With DFT-r2SCAN, we obtain for the Ir_Pb defect in PZT 50/50 (Pb2ZrTiO6) (space group R3m, #160) (on the 3a site with 9 O neighbours at a mean 2.77 Å) (remark: a lower state may be missing; the spin is unsure) a unpaired electrons (charge +4) of 3, a unpaired electrons (charge +2) of 3, a unpaired electrons (charge +1) of 2, a unpaired electrons (charge 0) of 1, a unpaired electrons (charge -1) of 0.0 and a local moment on the Ir atom (charge +4, in its PAW sphere) of 1.41 μB.
With r²SCAN+rVV10, we obtain for the Pt_Cd defect in CdMg3Te4 (space group P-43m, #215) (an ordered alloy) (remark: the spin is unsure) a unpaired electrons (charge -1) of 1, a unpaired electrons (charge -2) of 0.0 and a local moment on the Pt atom (charge -1, in its PAW sphere) of 0.48 μB.
With DFT-r2SCAN, we obtain for interstitial Ta in cubic Sc2O3 (space group Ia-3) (remark: the spin is unsure; a lower state may be missing) a unpaired electrons (charge +5) of 0.0, a unpaired electrons (charge +4) of 1, a unpaired electrons (charge +3) of 2, a unpaired electrons (charge +2) of 3, a unpaired electrons (charge +1) of 0.0 and a unpaired electrons (charge 0) of 1.
Calculations on the Hf_Zn defect in MgSe8Zn7 (space group F-43m, #216) (an ordered alloy, on the 4b site with 4 Se neighbours at a mean 2.47 Å) with DFT-r2SCAN (remark: a lower state may be missing; the spin is unsure) yield a unpaired electrons (charge +2) of 0.0 and a unpaired electrons (charge +1) of 1.
With DFT-r2SCAN, we obtain for the Zn_Al defect in Al3InP4 (space group P-43m, #215) (an ordered alloy) (remark: the spin is unsure) a unpaired electrons (charge +1) of 2, a unpaired electrons (charge 0) of 1, a unpaired electrons (charge -1) of 0.0, a local moment on the Zn atom (charge +1, in its PAW sphere) of 0.07 μB and a local moment on the Zn atom (charge 0, in its PAW sphere) of 0.04 μB.
Calculations on the C_i defect in Al3GaP4 (space group P-43m, #215) (an ordered alloy) with DFT-r2SCAN (remark: the spin is unsure; a lower state may be missing) yield a unpaired electrons (charge +2) of 0.0, a unpaired electrons (charge +1) of 1, a unpaired electrons (charge 0) of 2, a unpaired electrons (charge -1) of 1, a unpaired electrons (charge -2) of 0.0 and a local moment on the C atom (charge +1, in its PAW sphere) of 0.29 μB.
With r²SCAN+rVV10, we obtain for the Nb_In defect in AlAs4In3 (space group P-43m, #215) (an ordered alloy) (remark: the spin is unsure) a unpaired electrons (charge +2) of 0.0, a unpaired electrons (charge +1) of 1, a unpaired electrons (charge 0) of 2, a local moment on the Nb atom (charge +1, in its PAW sphere) of 0.76 μB and a local moment on the Nb atom (charge 0, in its PAW sphere) of 1.34 μB.
With DFT-r2SCAN, we obtain for Ni on Al's site in luzonite Ga3AlAs4 (space group P-43m) (an ordered alloy) a unpaired electrons (charge 0) of 3, a unpaired electrons (charge -1) of 2, a unpaired electrons (charge -2) of 1, a local moment on the Ni atom (charge 0, in its PAW sphere) of 1.29 μB, a local moment on the Ni atom (charge -1, in its PAW sphere) of 1.19 μB and a local moment on the Ni atom (charge -2, in its PAW sphere) of 0.73 μB.
Calculations on the Na_Zr defect in HZO (HfZrO4) (space group P2_1, #4) (an ordered alloy) with DFT-r2SCAN yield a unpaired electrons (charge +1) of 0.0.
With DFT-r2SCAN, we obtain for the Cl_O defect in cubic lanthanum oxide (space group Ia-3, #206) a unpaired electrons (charge +1) of 0.0 and a unpaired electrons (charge 0) of 1.
With r²SCAN+rVV10, we obtain for interstitial Au in 3R-MoS2 (space group R3m) (remark: a lower state may be missing; the spin is unsure) a unpaired electrons (charge +1) of 0.0, a unpaired electrons (charge 0) of 1 and a local moment on the Au atom (charge 0, in its PAW sphere) of 0.08 μB.
With r²SCAN+rVV10, we obtain for the Ge_Al defect in Al4AsSb3 (space group P-43m, #215) (an ordered alloy) a unpaired electrons (charge +1) of 0.0 and a unpaired electrons (charge 0) of 1.
Calculations on interstitial Pd in cristobalite-like GeSe2 (space group I-42d) with r²SCAN+rVV10 (remark: the spin is unsure; a lower state may be missing) yield a unpaired electrons (charge +2) of 0.0, a unpaired electrons (charge +1) of 1, a unpaired electrons (charge 0) of 0.0 and a local moment on the Pd atom (charge +1, in its PAW sphere) of 0.51 μB.
With DFT-r2SCAN, we obtain for the K_Mg defect in MgO2Zn (space group Pmc2_1, #26) (an ordered alloy) a unpaired electrons (charge 0) of 1 and a unpaired electrons (charge -1) of 0.0.
With r²SCAN+rVV10, we obtain for the K_Cd defect in wurtzite cadmium selenide (space group P6_3mc, #186) a unpaired electrons (charge 0) of 1 and a unpaired electrons (charge -1) of 0.0.
With DFT-r2SCAN, we obtain for the Au_Zn defect in MgSe4Zn3 (space group P-43m, #215) (an ordered alloy) a unpaired electrons (charge 0) of 1 and a unpaired electrons (charge -1) of 0.0.